With PBEsol on rescaled r2SCAN geometries, we obtain for a freestanding 1.04 nm (100) film of RuAl (ruthenium aluminide) (space group Pm-3m) (7-atomic-layer slab, Al termination on both surfaces, ordered H overlayer adsorbed on the upper one at a coverage of 5.6 atoms/nm², 300 K, current ∥ [011]) (remark: not checked against measurements) a width-normalized ballistic conductance of 11.0 G₀/nm, a ballistic Landauer conductance per cross-sectional area G/A of 0.816 ×10¹⁵ S/m², a ballistic conductance per area normalized to the bulk value of 0.595, a bulk-normalized conductivity (CRTA, same τ as bulk) of 0.498 and a ballistic conductance ratio G/G_clean (same crystallographic direction) of 1.04. Calculations on a free-standing 3.07 nm thick (111) film of CoSi2 (space group Fm-3m) (30 atomic layers, both faces Si-terminated and cut 0.77 Å above the next Co layer, with 8.2 N atoms/nm² adsorbed in an ordered layer on the top face, 300 K, current along [10-1]) with r2SCAN meta-GGA (remark: not checked against measurements; the adsorbed layer is unstable against desorbing as molecules) yield a width-normalized ballistic conductance of 27.7 G₀/nm, a ballistic Landauer conductance per cross-sectional area G/A of 0.700 ×10¹⁵ S/m², a ballistic conductance per area normalized to the bulk value of 0.876, a bulk-normalized conductivity (CRTA, same τ as bulk) of 0.680 and a ballistic conductance ratio G/G_clean (same crystallographic direction) of 0.924. Calculations on a free-standing 1.16 nm thick (100) film of Ir (space group Fm-3m) (6 atomic layers, 300 K, current along [001]) with r2SCAN meta-GGA (remark: not checked against measurements) yield a Sharvin conductance per width GSh/W at a Fermi-level offset of -0.2 eV of 26.8 G₀/nm, a Sharvin conductance per width GSh/W at a Fermi-level offset of -0.1 eV of 26.4 G₀/nm, a Sharvin conductance per width GSh/W at a Fermi-level offset of +0.1 eV of 24.8 G₀/nm and a Sharvin conductance per width GSh/W at a Fermi-level offset of +0.2 eV of 24.5 G₀/nm. With RPBE on rescaled r2SCAN geometries, we obtain for a free-standing 1.76 nm thick (111) film of Rh (space group Fm-3m) (8 atomic layers, with 8 F atoms/nm² adsorbed in an ordered layer on the top face, 300 K, current along [1-21]) (remark: not checked against measurements) a width-normalized ballistic conductance of 36.3 G₀/nm, a ballistic Landauer conductance per cross-sectional area G/A of 1.58 ×10¹⁵ S/m², a ballistic conductance per area normalized to the bulk value of 0.701 and a bulk-normalized conductivity (CRTA, same τ as bulk) of 0.507. Calculations on a freestanding 1.73 nm (100) film of Mo (molybdenum) (space group Im-3m) (thickness 11 ML, temperature 300 K, current direction [011]) with RPBE on rescaled r2SCAN geometries (remark: not checked against measurements) yield a Sharvin conductance per width GSh/W at a Fermi-level offset of -0.2 eV of 17.0 G₀/nm, a Sharvin conductance per width GSh/W at a Fermi-level offset of -0.1 eV of 17.8 G₀/nm, a Sharvin conductance per width GSh/W at a Fermi-level offset of +0.1 eV of 19.4 G₀/nm and a Sharvin conductance per width GSh/W at a Fermi-level offset of +0.2 eV of 21.3 G₀/nm. With RPBE on rescaled r2SCAN geometries, we obtain for a free-standing 0.62 nm thick (111) film of Cu (space group Fm-3m) (3 atomic layers, with 9 O atoms/nm² adsorbed in an ordered layer on the top face, 300 K, current along [1-21]) (remark: not checked against measurements; functionals differ widely on its moments) a width-normalized ballistic conductance of 6.90 G₀/nm, a ballistic Landauer conductance per cross-sectional area G/A of 0.840 ×10¹⁵ S/m², a ballistic conductance per area normalized to the bulk value of 0.783, a bulk-normalized conductivity (CRTA, same τ as bulk) of 0.416, a G↑/(G↑ + G↓) in the ballistic limit (↑ = majority spin) of 51 % and a ballistic conductance ratio G/G_clean (same crystallographic direction) of 0.751.